According to PBEsol+DMFT, MgIr2CoC (P4/mmm) has a maximum long-time d-shell magnetic moment in the paramagnetic phase of 0.626 Bohr magnetons, a max. instantaneous d moment of 1.487 Bohr magnetons and a quasiparticle mass enhancement of 1.764. According to PBEsol+DMFT, Fe2MnPt2Ni (P4mm) (remark: not the ground state) has a maximum long-time d-shell magnetic moment in the paramagnetic phase of 3.573 Bohr magnetons and a max. instantaneous d moment of 3.729 Bohr magnetons.